First-principles data

Calculations on Cl5 N2 Sr4(011) (space group Immm, no. 71) with r²SCAN+rVV10 yield a surface energy of 0.38 J/m². With r2SCAN, we obtain for C3 Hf2 O1 Zr2(0001) (space group R-3m, no. 166) a surface energy of 1.23 J/m².